alpha-As2Te3, cobalt atom occupying an arsenic lattice site (6-fold site), 1 of 12 replaced
functional: DFT-HSE06
remark: doubtful: it includes the strain energy of another functional's geometry
substitution energy: -0.45 eV

Sn6Au3Ni2Pd [P-3m1]
functional: PET-OMat-S (machine-learned potential)
elastic constant C44: 37.57 GPa
Poisson's ratio (Hill average): 0.358
longitudinal speed of sound in a polycrystal: 3.480 km/s
transverse speed of sound in a polycrystal: 1.637 km/s
elastic Debye temperature: 199.4 K

InPd2Tb2(100) slab [P4/mbm], 3.8 Å thick film
functional: DFT-r2SCAN
remark: doubtful: the cell isn't fully relaxed
work function: 3.00 eV

ordered CdS0.6Se0.4(100) slab [Immm], 7.7 Å thick film
functional: r2SCAN+SOC
calculated band gap: 0.59 eV

Al4Pt11Sn [P4/mmm], middle pair
functional: DFT (LDA)
density of states within about 0.4 eV of the Fermi level: 0.249 states/eV per atom

CoBa2N2(010) slab [C2/m], 11.2 Å thick film
functional: HISS
net magnetic moment: 0.50 μB per atom

ordered FePd6Zn0.5Hg0.5 [I4/mmm]
functional: r2SCAN-L
density of states within about 0.4 eV of the Fermi level: 0.834 states/eV per atom
spin polarisation near the Fermi level: -20.30 %
largest spin moment on one atom: 3.303 μB

MoTaS4 [Pc], ultrathin sheet, 2 layers thick
functional: HSE06+D3(BJ)
calculated band gap: 0.00 eV

SnNaF2Br(010) slab [P2_1/m], 8.1 Å thick film
functional: DFT-HSE06
calculated smallest direct gap: 4.289 eV

AuAgF5 [C2/c]
functional: M06-SX
calculated widest gap near the Fermi level: 2.219 eV
calculated gap between filled and empty levels: 0.000 eV

Ta3B2 [P4/mbm], antimony atom occupying a tantalum lattice site (12-fold site), 1 of 18 replaced
functional: DFT-r2SCAN
density of states within about 0.4 eV of the Fermi level: 0.271 states/eV per atom

Au6Cu7 [R-3m], (10-11) surface, 4.2 Å film
functional: DFT (LDA)
work function: 5.23 eV

hexagonal MoSi2, iridium atom occupying a molybdenum lattice site, 1 of 9 replaced
functional: PBEsol+DMFT
largest lasting moment of a d shell in the paramagnet: 0.070 μB
largest instantaneous moment of a d shell: 1.686 μB

GaCoZr4 [P4/mcc], neutral gallium-on-cobalt antisite, 24 atoms/cell
functional: DFT-r2SCAN
mean outward shift of the defect site's first shell of neighbours: 0.078 Å
largest shift of a host atom: 0.099 Å

In2ScYN4(110) slab [P4mm], 7.0 Å thick film
functional: HSE12s
calculated smallest direct gap: 1.845 eV

zinc-blende InP [F-43m], Co substituting for In, 1 in 16
functional: DFT-r2SCAN
remark: doubtful: the moment doesn't fit the electron count, so bands are partly filled on this k-mesh
calculated widest gap near the Fermi level: 0.774 eV
calculated gap between filled and empty levels: 0.000 eV
measured: undoped InP (sphalerite, F-43m): band gap 1.35 eV (at Γ)

Cd3PbS4(010) slab [Cm], 10.5 Å thick film
functional: DFT-r2SCAN
ionization potential: 5.55 eV

RbKMg2H6 [P4/mmm], neutral H vacancy (site 2 of 3), 40-atom cell
functional: DFT-PBEsol
net spin moment of the cell: 1 μB
largest spin moment on one atom: 0.027 μB

NiMnSTe [R3m], ultrathin sheet, 3 layers thick
functional: r2SCAN+rVV10
remark: doubtful
density of states within about 0.2 eV of the Fermi level: 0.436 states/eV per atom
spin polarisation near the Fermi level: 38.09 %
largest spin moment on one atom: 4.099 μB

MnCr2V(110) slab [F-43m], 8.0 Å thick film
functional: r2SCAN+rVV10
remark: doubtful: the run may have ended in a false, metastable or unconverged electronic or spin state
surface energy: 3.52 J/m²

Ni4PdCo [P4mm]
functional: DFT-HSE06
remark: doubtful: the cell isn't fully relaxed
density of states within about 0.4 eV of the Fermi level: 0.410 states/eV per atom
spin polarisation near the Fermi level: -51.65 %
largest spin moment on one atom: 2.399 μB

Ga5Cu2Ba(010) slab [Immm], 10.6 Å thick film
functional: DFT-HSE06
remark: doubtful: it includes the strain energy of another functional's geometry
surface energy: 0.92 J/m²

Lu4Ca3O9 [R3], neutral lutetium self-interstitial, 32 atoms/cell
functional: DFT-r2SCAN
remark: doubtful: the moment doesn't fit the electron count, so bands are partly filled on this k-mesh
net spin moment of the cell: 2.875 μB
largest spin moment on one atom: 0.257 μB

AlNi2Mg(110) slab [P4/mmm], 6.1 Å thick film
functional: mBEEF
calculated band gap: 0.00 eV

Pd3Co3Fe [Imm2]
functional: DFT-r2SCAN
net magnetic moment: 1.38 μB per atom

CdZn4O5 [I-4], N substituting for O (next to 1 Cd and 3 Zn), 1 in 15
functional: DFT-PBEsol
substitution energy: 4.44 eV

In4RuLa [Pmma]
functional: DFT-r2SCAN
density of states within about 0.4 eV of the Fermi level: 0.437 states/eV per atom

Zn2PdAg3Ca4 [C2]
functional: DFT-HSE06
calculated band gap: 0.00 eV

CuAuTiHf(110) slab [P4mm], 9.3 Å thick film
functional: DFT (LDA)
work function: 4.17 eV

InZn2AuLa [I-4m2]
functional: DFT-PBEsol
bulk modulus: 86 GPa

PbCa2I6 [P-31m], neutral calcium vacancy, 27-atom cell, μi = μi(pure element)
functional: MACE-MPA-0+D3(BJ) (machine-learned potential)
formation energy: 6.17 eV

ZnPtSr [P4/nmm]
functional: r2SCAN+SOC
density of states within about 0.2 eV of the Fermi level: 0.311 states/eV per atom